Simulation summary

1. amorphous indium gallium zinc oxide with an atomic ratio of In:Ga:Zn = 2:1:1, O atom (bonded to 2 In and 1 Ga; 2.91 Å from the defect) at an O vacancy (charge 0; the missing O was bonded to 1 In and 2 Ga; nearest metals In at 1.6 Å, Ga at 1.7 Å, Ga at 2.2 Å, Zn at 3.4 Å and Zn at 3.5 Å): r²SCAN (remark: not checked against measurements; a learned potential made the glass; with the core hole its sign may differ) initial-state O 1s core-level shift (CLS) from the mean O binding energy in the defect-free film 0.05 eV, O 1s BE shift (initial state only, same atom, defective minus pristine) 0.13 eV
2. HfO4Zr in Pc, vacant O site neighboring a Si dopant on a Hf site, polar orthorhombic phase, Hf and Zr in alternate (001) planes, charge +1, spin 1/2, on the O site with 2 Hf and 2 Zr at a mean 2.19 Å, about C1 symmetry, nucleus: O with 2 Hf at 2.14 to 2.20 Å and 2 Zr at 2.15 to 2.26 Å, 2.2 Å from the atom with the most spin: HSE (remark: this charge is never the stable one) Np↑ − Np↓ in the atom's PAW sphere 0.011 electrons
3. bixbyite In2O3, Re dopant on an In site, In site with 6 O ligands, mean bond length 2.19 Å, net spin moment 1 μB when the charge is +3 and 2 μB when it is +2: DD-r²SCAN (remark: such values missed their lab check) Franck–Condon relaxation energy in charge state +3 after a vertical transition from charge state +2 1.04 eV, Huang–Rhys factor S for relaxation in charge state +3 from the geometry of charge state +2 24, energy of the effective phonon mode at charge +3, 1D configuration coordinate for the +3/+2 transition 40 meV, Franck–Condon relaxation energy in charge state +2 after a vertical transition from charge state +3 1.10 eV, Huang–Rhys factor S for relaxation in charge state +2 from the geometry of charge state +3 26, energy of the effective phonon mode at charge +2, 1D configuration coordinate for the +3/+2 transition 38 meV
4. low-cristobalite SiO2(101) (single-silanol coverage: 4.9 nm⁻²), gain peak (mostly the antisymmetric N-H stretch of NH2 bonded to N and Ru) in the infrared difference spectrum (after less before, reacting groups only, field normal to the surface, 20 cm-1 line width) of the step O-Ru(EtCp)* + N2H4 → O-Ru(NHNH2)* + EtCpH (earlier: Ru(EtCp)(dmpd) binds at O-H and loses dmpd as Hdmpd; dmpd = 2,4-dimethylpentadienyl), lateral cell size 1.6 nm²: r²SCAN+rVV10 (remark: such values missed their lab check in r2SCAN+rVV10; the product may have lower forms) harmonic normal-mode frequency 3495 1/cm
5. surface reaction CH2C(O)CHCC_ads → CHC(O)CHCC_ads + H_ads on RuAl(110), Al/Ru termination: r²SCAN+rVV10//rev-vdW-DF2 (remark: not checked against measurements; the slab's lower magnetic state isn't used) reaction energy E_rxn, non-interacting separate adsorbates -0.06 eV
6. polar orthorhombic (Pca21) ZrO2 with La on 6.25% of the cation sites and Mo on 3.12% of the cation sites, stress-free, one quasi-random Zr29La2MoO64 cell, uniform polarization reversal with the polar and spacer layers swapping roles: GGA-PBEsol (remark: not checked against measurements) energy barrier to polarisation reversal, ΔEb 26.7 meV per formula unit, energy of the polarization-reversed state with respect to the starting state, for a fixed dopant arrangement 3.9 meV per formula unit, Psp (half the switching charge along c) 51.6 μC/cm2
7. iron-doped wurtzite GaN (16.7% of cation sites), fully relaxed, single Ga40Fe8N48 SQS: r²SCAN+rVV10 (remark: this method missed its lab check; an electronic state is unsure) ε∞ perpendicular to c 6.08, ion-clamped dielectric constant parallel to c 6.30
8. amorphous ternary oxide containing indium and zinc in a mole ratio of 1 to 2, Zn atom (bonded to 4 O at 1.92 to 2.00 Å) (the higher in coupling of 2 such), undefected host, quenched structure no. 3: r²SCAN with semicore states (remark: such values missed their lab check; a learned potential made the glass) ⁶⁷Zn C_Q 13.4 MHz
9. bare rutile TiO2(110), ordered monolayer of the phosphonic acid C7H9O3P (R-PO(OH)2 → RPO3H* + H*, R = benzyl, H* on a surface anion): optB88-vdW on rev-vdW-DF2 geometries (remark: not checked against measurements; sensitive to the slab's thickness; a small difference, which magnifies errors; at one density or more, protons moved, so the layer isn't quite the equation's product) incremental reaction energy per added molecule (2.61 → 3.49 nm⁻², negative if exothermic) -2.4 eV
10. hexagonal La2O3 in P-3m1, Zr dopant on a La site neighboring an Al dopant on a La site, charge 0, spin 1/2, about Cs symmetry, nucleus: La with 7 O at 2.37 to 2.78 Å, 6.43 Å from the atom with the most spin, mean of 2 alike: HSE (remark: hardly checked against measurements for such a metal; this charge is never the stable one; the isotropic part lacks core polarization) ¹³⁹La isotropic hyperfine coupling constant 7.89 MHz, anisotropic ¹³⁹La hyperfine coupling constant b (A∥ = a + 2b) -0.14 MHz
11. N5Ta4 in I4/m, Pt_i diffusion: RPBE on r²SCAN geometries (remark: not checked against measurements) migration barrier Em (∥ [001]) 4.02 eV, Em (3D), upper bound 4.03 eV, formation energy of the highest transition state for Pt migration, referenced to bulk Pt 8.64 eV
12. Zr at the [1-100](11-23) STGB in hcp Ru (tilt axis [1-100], boundary plane (11-23)), solute on the Ru site 2.0 Å away from the interface plane, boundary area of 0.83 nm² per solute atom: r²SCAN (remark: this method missed its lab check) ΔE_seg (bulk Ru substitutional reference, negative = exothermic segregation) -0.39 eV
13. TiN(111) with NH adsorbed at 100% of the lattice positions that the next N atoms would occupy, surface N atom (bonded to 2 Ti; accepting an H bond from O; level with the adsorbate-free surface's top heavy atom) beside reacted O3 (split into HO2 (with H from the slab, on Ti) and O (on Ti)), adsorbed at an areal density of 1.08/nm²: r²SCAN+rVV10 (remark: an idealized termination; other products may be lower) shortest N–Ti bond 1.80 angstrom, longest N–Ti bond length 1.81 angstrom, H···A distance as acceptor A in O–H···A 1.67 angstrom
14. amorphous ternary oxide containing indium and gallium in a mole ratio of 1 to 5, Ga atom (bonded to 4 O; 2.87 Å from the defect) at an O vacancy (charge 0; the missing O was bonded to 3 Ga; nearest metals Ga at 1.5 Å, Ga at 1.8 Å, Ga at 2.4 Å, Ga at 2.9 Å and In at 3.6 Å): r²SCAN (remark: such values missed their lab check; a learned potential made the glass) quadrupole interaction constant C_Q of the ⁷¹Ga nucleus 13.4 MHz, electric-field-gradient (EFG) asymmetry η 0.60
15. amorphous indium gallium zinc oxide with an atomic ratio of In:Ga:Zn = 1:2:1, Zn atom (bonded to 4 O; 3.23 Å from the defect) at interstitial H (charge +1; as a hydroxyl; nearest metals In at 2.6 Å, Zn at 2.7 Å, In at 2.8 Å, Zn at 2.9 Å and In at 3.0 Å): HSE06 on r²SCAN geometries (remark: such values missed their lab check; a learned potential made the glass) ⁶⁷Zn C_Q 32.4 MHz
16. B in an interstitial site of the (114) symmetric tilt grain boundary about [1-10] in C11b WSi2, 1 solute atom per 0.82 nm²: r²SCAN (remark: not checked against measurements) interstitial segregation energy from bulk WSi2 at the lowest-energy segregation site (negative if exothermic) -1.85 eV